Calculated properties

Ni3InSn2 (space group P6/mmm), -1.5% biaxial strain in the (0001) plane; SG4 (remark: without LO-TO splitting); highest zone-center phonon frequency: 274 cm⁻¹
BaSn2O3 (space group C2/c); MACE-MPA-0 (machine-learned potential); volume: 22.1 Å³ per atom
TiRuAl2 (space group F-43m), (001) biaxial strain, ε_∥ = +2.4%, ε_⊥ = 0; PET-MAD-S 1.6 (machine-learned potential); energy relative to the unstrained cell: 17.14 meV/atom; mean in-plane stress, positive in tension: 7.724 GPa
Si3Te4 (space group R-3m); r2SCAN+SOC (remark: doubtful); density of states within about 0.2 eV of the Fermi level: 0.442 states/eV per atom